Calculated properties

compound & system & theory & remark & E$_{B}$(Ga 2p) − ⟨E$_{B}$(Ga 2p, defect-free film)⟩ [eV] \\
\hline
amorphous Ga2O3 & Ga atom (neighbours O at 1.83, 1.83, 1.86 and 1.90 Å; nearest metal Ga at 3.07 Å), defect-free, quenched sample 5 & HSE06 ΔSCF on r2SCAN geometries & not checked against measurements; a learned potential made the glass & 0.13 \\
amorphous Ga-Zn oxide (Ga:Zn = 2:1) & Ga atom (neighbours O at 1.83, 1.85, 1.87 and 1.88 Å; nearest metal Ga at 2.87 Å; 3.97 Å from the defect) at interstitial H (charge +1; as a hydroxyl; nearest metals Ga at 2.3 Å, Ga at 2.4 Å, Ga at 2.6 Å, Zn at 2.6 Å and Zn at 3.0 Å) & r2SCAN ΔSCF & not checked against measurements; a learned potential made the glass; without the cell's charged background, about 0.2 eV higher per unit of positive charge & 0.07 \\
amorphous In-Ga mixed oxide with a molar In-to-Ga ratio of 1:5 & Ga atom (neighbours O at 1.83, 1.84, 1.99 and 2.26 Å; H at 1.57 Å; nearest metal In at 3.05 Å; 1.57 Å from the defect) at interstitial H (charge -1; as H on metal; nearest metals Ga at 1.6 Å, In at 2.1 Å, Ga at 3.0 Å, Ga at 3.0 Å and Ga at 3.3 Å) & r2SCAN ΔSCF & not checked against measurements; a learned potential made the glass; usually not the lowest form at this charge; without the cell's charged background, about 0.2 eV higher per unit of positive charge & -0.53 \\
amorphous Ga-Zn mixed oxide with a molar Ga-to-Zn ratio of 5:1 & Ga atom (neighbours O at 1.92, 1.96, 1.99 and 2.06 Å; H at 1.60 Å; nearest metal Ga at 2.87 Å; 1.6 Å from the defect) at interstitial H (charge -1; as H on metal; nearest metals Ga at 1.6 Å, Zn at 2.0 Å, Ga at 3.1 Å, Zn at 3.1 Å and Zn at 3.2 Å) & LAK ΔSCF on r2SCAN geometries & not checked against measurements; a learned potential made the glass; usually not the lowest form at this charge; includes a lasting rearrangement of the glass; without the cell's charged background, about 0.2 eV higher per unit of positive charge & -0.32 \\
amorphous In-Ga-Zn-O (In:Ga:Zn = 2:3:1) & Ga atom (neighbours O at 1.82, 1.85, 1.88 and 1.88 Å; nearest metal Ga at 3.06 Å; 2.41 Å from the defect) at interstitial H (charge +1; as a hydroxyl; nearest metals Ga at 2.4 Å, Ga at 2.6 Å, In at 2.7 Å, Ga at 2.8 Å and Ga at 3.0 Å) & HSE06 ΔSCF on r2SCAN geometries & not checked against measurements; a learned potential made the glass; without the cell's charged background, about 0.2 eV higher per unit of positive charge & 0.38 \\
amorphous In-Ga mixed oxide with a molar In-to-Ga ratio of 1:1 & Ga atom (neighbours O at 1.85, 1.86, 1.86, 2.04 and 2.15 Å; nearest metal Ga at 2.94 Å; 2.53 Å from the defect) at interstitial H (charge +1; as a hydroxyl; nearest metals Ga at 2.5 Å, In at 2.6 Å, In at 2.9 Å, Ga at 3.1 Å and Ga at 3.2 Å) & LAK ΔSCF on r2SCAN geometries & not checked against measurements; a learned potential made the glass; without the cell's charged background, about 0.2 eV higher per unit of positive charge & -0.01 \\
amorphous In-Ga oxide (In:Ga = 1:2) & Ga atom (neighbours O at 1.86, 1.91, 1.98, 2.00 and 2.14 Å; nearest metal Ga at 2.81 Å; 3.72 Å from the defect) at an O vacancy (charge +2; the missing O was bonded to 1 In and 2 Ga; nearest metals Ga at 1.8 Å, In at 2.1 Å, Ga at 2.6 Å, Ga at 3.2 Å and In at 3.3 Å) & HSE06 ΔSCF on r2SCAN geometries & not checked against measurements; a learned potential made the glass; includes a lasting rearrangement of the glass; without the cell's charged background, about 0.2 eV higher per unit of positive charge & 0.73 \\